Calculated properties

Task: estimate the SevenNet-0 (machine-learned potential) result for a (101)-oriented surface of Y2CoAl4Ge2 in I4/mmm (t_film = 8.0 Å).
Answer: surface energy 1.1 J/m2

Q: What does HSE give for a (10-10)-oriented surface of SrPb2Te3 in P-3m1 (t_film = 11.9 Å)?
A: The surface energy is 0.4 J/m2.

Task: estimate the r2SCAN+D4 result for the (010) surface of Ba2SiO2S2 in P21/m (15.1 Å film) (remark: doubtful: the cell isn't fully relaxed).
Answer: surface energy 0.6 J/m2

Task: estimate the r²SCAN result for a (101)-oriented surface of AuAg5 in P4/mmm (t_film = 11.2 Å).
Answer: surface energy 1.1 J/m2

Q: What does r²SCAN give for a (110)-oriented surface of TaMn2Ge in Fm-3m (t_film = 8.3 Å)?
A: The surface energy is 1.5 J/m2.

Task: estimate the GGA-PBEsol result for a (100)-oriented surface of SnSi4C in Imm2 (t_film = 5.4 Å).
Answer: surface energy 1.0 J/m2

Q: What does HSE give for a (100)-oriented surface of Mg2HfGa5 in I4/mmm (t_film = 4.0 Å) (remark: doubtful: it includes the strain energy of another functional's geometry)?
A: The surface energy is 1.0 J/m2.

Q: What does DFT-LDA give for the (010) surface of Cs2Ge3Te5 in C2/m (6.5 Å film) (remark: doubtful: it includes the strain energy of another functional's geometry)?
A: The surface energy is 0.3 J/m2.

Task: estimate the HSE result for the (100) surface of Sc6RuCo in I4/mmm (6.7 Å film) (remark: doubtful: it includes the strain energy of another functional's geometry).
Answer: surface energy 1.5 J/m2

Q: What does GGA-PBEsol give for a (001)-oriented surface of MgY2F8 in C2/m (t_film = 12.9 Å)?
A: The surface energy is 0.7 J/m2.

Task: estimate the PBEsol+D3 result for the (010) surface of Ca2SnSe4 in Pbam (11.7 Å film) (remark: doubtful: it includes the strain energy of another functional's geometry).
Answer: surface energy 0.8 J/m2

Task: estimate the r²SCAN result for a (10-10)-oriented surface of In2GaN3 in P-3m1 (t_film = 8.3 Å).
Answer: surface energy 2.1 J/m2

Task: estimate the GGA-PBEsol result for the (100) surface of RhAu4 in I4/m (9.5 Å film).
Answer: surface energy 1.7 J/m2

Task: estimate the MS-PBEl result for a (11-20)-oriented surface of WC-type ZrSe in P-6m2 (t_film = 10.6 Å) (remark: doubtful: it includes the strain energy of another functional's geometry).
Answer: surface energy 1.4 J/m2

Task: estimate the vdW-DF3-opt1 result for a (100)-oriented surface of Ta2AuAl in I4/mmm (t_film = 3.9 Å) (remark: doubtful: it includes the strain energy of another functional's geometry).
Answer: surface energy 2.3 J/m2

Task: estimate the EAM (force field) result for a (0001)-oriented surface of TaMo6 in R-3m (t_film = 12.7 Å).
Answer: surface energy 2.7 J/m2